Calculated properties

With DFT-HSE06, we obtain for the Ir(Ga) defect in GaAs (charge 0, spin 1, about Cs symmetry, nucleus: As with 1 Ir at 2.41 Å and 3 Ga at 2.46 to 2.47 Å, 2.41 Å from the atom with the most spin) (remark: the ground state is unsure) an arsenic-75 quadrupolar coupling constant CQ of -21.3 MHz, an EFG asymmetry (Vxx − Vyy)/Vzz of 0.39, a Voronoi spin population of the atom of 0.158 electrons, a s-projected spin magnetization within the atom's PAW sphere of 0.010 electrons, a net p-electron spin within the atom's projector augmented-wave sphere of 0.055 electrons and a d-orbital spin population in the atom's PAW sphere of 0.005 electrons.

Calculations on the As(Ge)–V(Ge) center in Ge (at the measured lattice, charge 0, spin 1/2, about Cs symmetry, nucleus: As with 3 Ge at 2.48 Å, part of the defect, 3.62 Å from the atom with the most spin) with DD-PBE0 on HSE06 geometries (remark: probably depends on the cell's size; sensitive to the k-mesh) yield an arsenic-75 quadrupolar coupling constant CQ of -63.7 MHz and a Voronoi spin population of the atom of 0.005 electrons.

With DFT-HSE06, we obtain for the As(N)–Mn(Ga) center in GaN (charge 0, spin 2, about C3v symmetry, nucleus: As with 3 Ga at 2.30 Å and 1 Mn at 2.31 Å, part of the defect, 2.31 Å from the atom with the most spin) an arsenic-75 quadrupolar coupling constant CQ of 111 MHz, an EFG asymmetry (Vxx − Vyy)/Vzz of 0.00, a Voronoi spin population of the atom of -0.198 electrons, a s-projected spin magnetization within the atom's PAW sphere of -0.013 electrons, a net p-electron spin within the atom's projector augmented-wave sphere of -0.131 electrons and a d-orbital spin population in the atom's PAW sphere of 0.008 electrons.

Calculations on the As(Ge)–H(i) center in argutite (GeO2) (charge +1, spin 1/2, about C1 symmetry, nucleus: As with 6 O at 1.80 to 2.21 Å, part of the defect and with the most spin) with PBEsol on HSE06 geometries (remark: this charge is never the stable one) yield an arsenic-75 quadrupolar coupling constant CQ of -38.0 MHz and a Voronoi spin population of the atom of 0.272 electrons.